Crystal	System	Theory	Remark	Result
low-cristobalite SiO2(101) (single-silanol coverage: 4.9 nm⁻²)	band of the torsion of OH bonded to Si (one mode per cell) at the reacting site after the step O-SiMe3* + ZrCl4 → O-ZrCl3* + SiMe3Cl (earlier: SiMe3(NMe2) binds at O-H and loses NMe2 as HNMe2), computational cell 1.6 nm² in area	r2SCAN+rVV10	not checked against measurements; the product may have lower forms	infrared band strength per cell for out-of-plane polarisation 2.9 km/mol
clean Mo(110) surface	band of the C-H stretch of CH bonded to two C and two Mo (4 modes per cell) at the reacting site before the step C5H5* → C5H4* + H* (earlier: Cp is adsorbed alone), computational cell 1.1 nm² in area	r2SCAN+rVV10	not checked against measurements	infrared band strength per cell for out-of-plane polarisation 1.0 km/mol
monoclinic HfO2(001) after amination, bearing bridging NH2 at 3.8 nm⁻² and bridging OH at 3.8 nm⁻²	band of the Hf-N stretch of NH bonded to two Hf and Mo (mixed with the antisymmetric Hf-O stretch of OH bonded to two Hf; bend of OH bonded to two Hf and Mo; one mode per cell) at the reacting site after the step N-H* + MoO2Cl2 → N-MoO2Cl* + HCl, computational cell 1.1 nm² in area	r2SCAN+rVV10	not checked against measurements; the product may have lower forms; less sure, as it couples to atoms that were held	infrared band strength per cell for out-of-plane polarisation 4.5 km/mol
amorphous InGaZnO4 surface with 6.9 OH groups per nm²	band of the Ga-O stretch of OH bonded to Ga (one mode per cell) at the reacting site after the step O-MoO2Cl* + H2O → O-MoO2(OH)* + HCl (earlier: MoO2Cl2 binds at O-H and loses Cl as HCl), computational cell 1.2 nm² in area	r2SCAN+rVV10	not checked against measurements; one small patch, and a learned potential made the glass; the product may have lower forms	infrared band strength per cell for out-of-plane polarisation 20 km/mol
otherwise H-covered Si(110)	band of the bend of SiH bonded to two Cl and Si (the higher in wavenumber of 2 such; one mode per cell) at the reacting site after the step SiH2Cl2(g) → SiHCl2* + H* (at two bonded surface atoms (bare Si and bare Si)), 1.3 nm² cell	r2SCAN+rVV10	not checked against measurements; the product may have lower forms	infrared band strength per cell for out-of-plane polarisation 0.0 km/mol
hydroxyl-covered (0001) face of alpha-Al2O3 with 15.3 bridged OH groups/nm²	band of the bend of OH bonded to three Al (the higher in wavenumber of 2 such; one mode per cell) at the reacting site after the step O-SiMe3* + Al2Me6 → O-Al2Me5* + SiMe4 (earlier: SiMe3(NMe2) binds at O-H and loses NMe2 as HNMe2), computational cell 1.4 nm² in area	GGA-PBEsol	not checked against measurements; the product may have lower forms; rough, from few k-points	sum of the two in-plane components of the infrared intensity per cell 92 km/mol
β-Si3N4(10-10) covered with NH2 (4.5 nm⁻²) and NH (4.5 nm⁻²)	band of the N-H stretch of NH bonded to two Si (2 modes per cell) at the reacting site before the step N-H* + Hf(NMe2)4 → N-Hf(NMe2)3* + HNMe2, computational cell 1.3 nm² in area	GGA-PBEsol	not checked against measurements; rough, from few k-points	sum of the two in-plane components of the infrared intensity per cell 150 km/mol